PET-OMAD-S (machine-learned potential) gives Zn3SnTe4 (I-42m) a formation energy of -0.24 eV per atom. PET-OMat-S (machine-learned potential) gives Ti4AgC2Sb (P-6m2) a formation energy of -0.59 eV per atom. SevenNet-l3i5 (machine-learned potential) predicts that Cd3Zn3S2Se4 (Cm) has a formation energy of -0.67 eV per atom. DFT (LDA) predicts that CoGaGe (F-43m) has a formation energy of -0.26 eV per atom. DFT-r2SCAN predicts that Pb2LaTaO6 (R-3) has a formation energy of -2.52 eV per atom. SevenNet-l3i5+D3(BJ) (machine-learned potential) gives KMgZnBO3Cl2 (R3) a formation energy of -2.16 eV per atom. DFT-HSE06 gives ordered NaSe0.5S0.5 (P6_3mc) a formation energy of -0.92 eV per atom. PET-OMat-S (machine-learned potential) gives NbAu (P4/mmm) a formation energy of -0.13 eV per atom. DFT-r2SCAN predicts that Ce2NBi (P4/nmm) has a formation energy of -1.43 eV per atom. PET-MAD-S 1.6 (machine-learned potential) predicts that Cd3SnS2Se2 (Cmmm) has a formation energy of -0.60 eV per atom. BLYP gives K2Pb2Se3 (C2/m) a formation energy of -0.97 eV per atom. DFT-PBEsol gives ordered Ba2Si0.75Ge0.25O4 (Pm) a formation energy of -2.95 eV per atom.